{"formula": "dissociation of adsorbed Si3H8 into adsorbed SiH3SiHSiH3 and H on the F-covered, Si-terminated Mo3Si(110) surface (14.8 F nm⁻²)", "case": "supercell area of 1.35 nm²", "xc": "optB88-vdW//rev-vdW-DF2", "remark": "the same calculation in rev-vdW-DF2 missed its lab check on clean surfaces' barriers; the surface itself rearranges; the layer rearranges into a lower form than its reference; counts from the reactant's rearranged layer; may include a further rebuilding of the surface", "reverse reaction barrier with respect to separately adsorbed products [eV]": 0.97}
{"formula": "reaction SiH3CH3* → CH3* + SiH3* on Co/Si-terminated CoSi(100) precovered with 1.9 (EtCp) per nm²", "case": "supercell area of 1.56 nm²", "xc": "optB88-vdW//rev-vdW-DF2", "remark": "the same calculation in rev-vdW-DF2 missed its lab check on clean surfaces' barriers", "reverse reaction barrier with respect to separately adsorbed products [eV]": 1.05, "ETS relative to the gas-phase reactant [eV]": -0.15}
{"formula": "surface reaction CH3CH2I(ads) → CH2CH2I(ads) + H(ads) on Cp-covered Mo(110) (2.3 Cp nm⁻²)", "case": "supercell area of 1.75 nm²", "xc": "rev-vdW-DF2", "remark": "this method missed its lab check on clean surfaces' barriers; an adsorbed state may be short-lived; the saddle is mainly another motion than the bond's breaking; further bonds break past the saddle", "reverse reaction barrier with respect to separately adsorbed products [eV]": 0.05}
{"formula": "reaction SiH3CH3* → CH3* + SiH3* on Si-terminated tetragonal MoSi2(112) precovered with 6.5 CH3 per nm²", "case": "supercell area of 1.24 nm²", "xc": "r2SCAN+rVV10//rev-vdW-DF2", "remark": "the same calculation in rev-vdW-DF2 missed its lab check on clean surfaces' barriers; the surface itself rearranges; the layer rearranges into a higher form than its reference, and a lower one may exist; the layer has a lower arrangement that the search missed; the barrier may be far too high, as the path may not begin at the reactant's lowest pose; counts from the reactant's rearranged layer; the top may be too high, as its layer is in a higher form than the reactant's; may include a further rebuilding of the surface", "reverse reaction barrier with respect to separately adsorbed products [eV]": 2.33}
{"formula": "the reaction SiCl2* → SiCl* + Cl* on Si-terminated CoSi2(111) precovered with 10.8 O per nm²", "case": "1.12 nm² cell", "xc": "rev-vdW-DF2", "remark": "this method missed its lab check on clean surfaces' barriers; the surface itself rearranges; the layer rearranges into a lower form than its reference; an adsorbed state may be short-lived; the layer has a lower arrangement that the search missed; may include a further rebuilding of the surface; only an estimate, as no saddle converged", "reverse reaction barrier with respect to separately adsorbed products [eV]": 0.98}
{"formula": "Si2H6* → SiH3SiH2* + H* on the Si-terminated NiSi2(111) surface with 1.7 PF3/nm² preadsorbed", "case": "supercell area of 1.15 nm²", "xc": "optB88-vdW//rev-vdW-DF2", "remark": "the same calculation in rev-vdW-DF2 missed its lab check on clean surfaces' barriers; an adsorbed state may be short-lived", "reverse reaction barrier with respect to separately adsorbed products [eV]": 1.43}